Simulation summary

B-tantalum pentoxide, N interstitial ($\mathrm{N_{i}}$), at the chemical-potential limit giving the lowest formation energy, Δμ(N) = -1.03 eV (elemental reference) by r²SCAN with HSE06 band edges (remark: a lower state may be missing; not checked against measurements) => defect formation energy at the valence band maximum (q = +3) -1.33 eV, defect formation energy at the valence band maximum (q = +2) 1.06 eV, defect formation energy at the valence band maximum (q = 0) 5.33 eV, defect formation energy at the valence band maximum (q = -1) 8.25 eV, defect formation energy at the valence band maximum (q = -3) 15.41 eV
HfZrO4 (Cmmm), La on Hf's site, in the growth that favours it most, with chemical potentials relative to the elements of -8.08 eV for La and -9.21 eV for Hf by r²SCAN with HSE06 band edges (remark: the host itself is unstable; the chemical potentials are unsure; not checked against measurements) => defect formation energy at the valence band maximum (q = +1) 3.13 eV, defect formation energy at the valence band maximum (q = -1) 3.62 eV, formation energy with the Fermi level at midgap 0.97 eV
AlAs (aluminum arsenide), Ar interstitial ($\mathrm{Ar_{i}}$), at the chemical-potential limit giving the lowest formation energy, Δμ(Ar) = 0 eV (elemental reference) by r²SCAN with HSE06 band edges (remark: a lower state may be missing; not checked against measurements) => defect formation energy at the valence band maximum (q = 0) 4.68 eV, formation energy with the Fermi level at midgap 4.68 eV
2H-molybdenum disulfide, C interstitial ($\mathrm{C_{i}}$), at the chemical-potential limit giving the lowest formation energy, Δμ(C) = 0 eV (elemental reference) by r²SCAN+rVV10 with HSE06 band edges (remark: a lower state may be missing; not checked against measurements) => defect formation energy at the valence band maximum (q = +2) 4.41 eV, defect formation energy at the valence band maximum (q = 0) 3.73 eV, defect formation energy at the valence band maximum (q = -1) 4.43 eV, defect formation energy at the valence band maximum (q = -2) 5.53 eV, formation energy with the Fermi level at midgap 3.69 eV
Si (silicon), substitutional Ir (IrSi), best-case growth conditions for incorporation, μ_Ir = -1.78 eV and μ_Si = 0 eV with the elemental standard states as zero by r²SCAN with HSE06 band edges (remark: the defect may not keep this charge in a larger cell; not checked against measurements) => defect formation energy at the valence band maximum (q = -2) 5.05 eV
zinc-blende boron phosphide (F-43m, cubic), Ti interstitial ($\mathrm{Ti_{i}}$), at the chemical-potential limit giving the lowest formation energy, Δμ(Ti) = -2.24 eV (elemental reference) by r²SCAN with HSE06 band edges (remark: a lower state may be missing; not checked against measurements) => defect formation energy at the valence band maximum (q = +2) 5.19 eV, defect formation energy at the valence band maximum (q = +1) 5.61 eV, defect formation energy at the valence band maximum (q = 0) 6.96 eV, defect formation energy at the valence band maximum (q = -1) 8.71 eV, defect formation energy at the valence band maximum (q = -2) 11.28 eV, formation energy with the Fermi level at midgap 6.59 eV
rutile TiO2 (P42/mnm), interstitial Mo, in the growth that favours it most, with chemical potentials relative to the elements of 0 eV for Mo by r²SCAN with HSE06 band edges (remark: a lower state may be missing; an unsure finite-size correction; not checked against measurements) => defect formation energy at the valence band maximum (q = +6) -13.61 eV, formation energy with the Fermi level at midgap -3.48 eV
InN (indium nitride), vanadium on the In site, Δμ_V = -2.51 eV, Δμ_In = 0 eV, relative to the elemental phases by r²SCAN with HSE06 band edges + a hydrogenic model with r²SCAN's band mass (remark: an unsure finite-size correction; not checked against measurements) => defect formation energy at the valence band maximum (q = +1) -1.42 eV, defect formation energy at the valence band maximum (q = 0) -0.75 eV
ZnInGaO$_{4}$ (indium gallium zinc oxide) (R3m, rhombohedral), Be on the Ga site (BeGa), best-case growth conditions for incorporation, μ_Be = -4.85 eV and μ_Ga = -3.76 eV with the elemental standard states as zero by r²SCAN with HSE06 band edges + a polaron self-interaction correction (remark: not checked against measurements) => defect formation energy at the valence band maximum (q = 0) 1.95 eV
cubic ceria, Si interstitial ($\mathrm{Si_{i}}$), at the chemical-potential limit giving the lowest formation energy, Δμ(Si) = -2.89 eV (elemental reference) by r²SCAN with HSE06 band edges + a polaron self-interaction correction (remark: a lower state may be missing; not checked against measurements) => defect formation energy at the valence band maximum (q = +3) -4.07 eV
InAl$_{7}$N$_{8}$ (Cm, monoclinic), Na on the In site (NaIn), ordered alloy, Na and In chemical potentials of -0.84 and 0 eV, respectively, referenced to the pure elements by r²SCAN with HSE06 band edges + a polaron self-interaction correction (remark: not checked against measurements) => defect formation energy at the valence band maximum (q = -1) 6.05 eV, formation energy with the Fermi level at midgap 3.79 eV
alpha-germanium selenide (Pnma, orthorhombic), P on the Se site (PSe), best-case growth conditions for incorporation, μ_P = -0.06 eV and μ_Se = -0.45 eV with the elemental standard states as zero by r²SCAN+rVV10 with HSE06 band edges + a hydrogenic model with r²SCAN's band mass (remark: not checked against measurements) => defect formation energy at the valence band maximum (q = 0) 1.09 eV
beta-silicon nitride (P6$_{3}$/m, hexagonal), Zn interstitial ($\mathrm{Zn_{i}}$), at the chemical-potential limit giving the lowest formation energy, Δμ(Zn) = 0 eV (elemental reference) by r²SCAN with HSE06 band edges (remark: a lower state may be missing; an unsure finite-size correction; not checked against measurements) => defect formation energy at the valence band maximum (q = -4) 26.92 eV
In$_{3}$AlAs$_{4}$ (P-43m, cubic), Ge on the In site (GeIn), alloy with ordered site occupancies, growth conditions best suited to forming the defect, μ_Ge − μ_Ge(elemental) = 0 eV, μ_In − μ_In(elemental) = -0.61 eV by r²SCAN+rVV10 with HSE06 band edges (remark: not checked against measurements) => defect formation energy at the valence band maximum (q = +1) -0.34 eV, formation energy with the Fermi level at midgap 0.18 eV
h-BN (P63/mmc), Cr on B's site, in the growth that favours it most, with chemical potentials relative to the elements of -0.85 eV for Cr and -1.77 eV for B by r²SCAN+rVV10 with HSE06 band edges (remark: not converged with the cell's size; the defect may not keep this charge in a larger cell; an unsure finite-size correction; not checked against measurements) => defect formation energy at the valence band maximum (q = -3) 19.79 eV
t-zirconia, Mn on the Zr site (MnZr), each chemical potential set to the energy per atom of the pure element by HSE06 (remark: a hybrid suits this metal reservoir poorly; not checked against measurements) => defect formation energy at the valence band maximum (q = -1) 8.73 eV, defect formation energy at the valence band maximum (q = -2) 11.39 eV
ScAl$_{7}$N$_{8}$ (Cm, monoclinic), Mo on the Al site (MoAl), ordered alloy, 2a site coordinated by 4 N at an average distance of 1.91 Å, under the growth conditions most favorable for this defect, Δμ_Mo = -0.07 eV and Δμ_Al = -2.23 eV relative to the elemental phases by r²SCAN with HSE06 band edges (remark: the host itself is unstable; the chemical potentials are unsure; not checked against measurements) => defect formation energy at the valence band maximum (q = +2) -2.92 eV, defect formation energy at the valence band maximum (q = +1) -0.87 eV, defect formation energy at the valence band maximum (q = 0) 2.72 eV, defect formation energy at the valence band maximum (q = -1) 6.79 eV, defect formation energy at the valence band maximum (q = -2) 12.00 eV, defect formation energy at the valence band maximum (q = -3) 17.60 eV
alpha-arsenic triselenide, Na on the As site (NaAs), 4e site, 3 × Se at avg. 2.42 Å, most favorable growth limit for this defect, Δμ(Na) = -2.22 eV, Δμ(As) = -0.34 eV vs. the elements by r²SCAN+rVV10 with HSE06 band edges (remark: not converged with the cell's size; not checked against measurements) => defect formation energy at the valence band maximum (q = +2) 0.14 eV, defect formation energy at the valence band maximum (q = +1) 0.59 eV, defect formation energy at the valence band maximum (q = 0) 1.04 eV, defect formation energy at the valence band maximum (q = -1) 2.43 eV, defect formation energy at the valence band maximum (q = -2) 3.44 eV, formation energy with the Fermi level at midgap 1.04 eV
alpha-aluminum fluoride (R-3c, rhombohedral), Cu on the Al site (CuAl), best-case growth conditions for incorporation, μ_Cu = -3.33 eV and μ_Al = -12.17 eV with the elemental standard states as zero by r²SCAN with HSE06 band edges (remark: an unsure finite-size correction; not checked against measurements) => defect formation energy at the valence band maximum (q = -2) 14.28 eV
zinc-blende InAs (F-43m), Au on In's site, in the growth that favours it most, with chemical potentials relative to the elements of 0 eV for Au and -0.69 eV for In by r²SCAN+rVV10 with HSE06 band edges (remark: not checked against measurements) => defect formation energy at the valence band maximum (q = 0) 1.71 eV, defect formation energy at the valence band maximum (q = -1) 2.06 eV, formation energy with the Fermi level at midgap 1.71 eV
AlN (aluminum nitride), Mg on the Al site (MgAl), best-case growth conditions for incorporation, μ_Mg = -0.85 eV and μ_Al = -2.23 eV with the elemental standard states as zero by r²SCAN with HSE06 band edges + a polaron self-interaction correction (remark: not checked against measurements) => defect formation energy at the valence band maximum (q = 0) 2.16 eV
2H-tungsten disulfide (P6$_{3}$/mmc, hexagonal), Ge on the W site (GeW), best-case growth conditions for incorporation, μ_Ge = -1.2 eV and μ_W = -2.74 eV with the elemental standard states as zero by r²SCAN+rVV10 with HSE06 band edges (remark: not checked against measurements) => defect formation energy at the valence band maximum (q = +1) 4.00 eV, defect formation energy at the valence band maximum (q = 0) 3.87 eV, defect formation energy at the valence band maximum (q = -1) 4.22 eV, defect formation energy at the valence band maximum (q = -2) 5.14 eV, formation energy with the Fermi level at midgap 3.43 eV
YAl3N4 (Cm), Si on N's site, an ordered alloy, on the 2a site with 4 Al neighbours at a mean 2.02 Å, in the growth that favours it most, with chemical potentials relative to the elements of -0.2 eV for Si and -2.3 eV for N by r²SCAN with HSE06 band edges (remark: a lower state may be missing; an unsure finite-size correction; the host itself is unstable; the chemical potentials are unsure; not checked against measurements) => defect formation energy at the valence band maximum (q = +5) -6.04 eV
bixbyite indium oxide, S on the O site (SO), each chemical potential set to the energy per atom of the pure element by HSE06 (remark: an unsure finite-size correction; not checked against measurements) => defect formation energy at the valence band maximum (q = +6) -4.10 eV